Simulation summary

At the r²SCAN+rVV10 level, a free-standing (101) film of 6 cation layers cut from tetragonal (P42/nmc) Hf0.5Zr0.5O2 (indexed on a 3.6 × 3.6 × 5.2 Å cell, Hf and Zr in alternate planes, bare, doped with 2 Ga for Hf and 1 O vacancy per 45 Å² cell, dopants in the second cation layer) (remark: not checked against measurements; the doped film is only metastable) shows an effective coordination number averaged over Ga sites of 5.05, an average bond length around gallium of 1.957 angstrom, an average Bader charge on the gallium atoms of 1.97 e, a shortest Ga–Ga distance of 3.19 angstrom, a distance from the O vacancy to the nearest Ga atom of 2.43 angstrom and a bond-vector change averaged over bonds far from the dopants of 0.02 angstrom.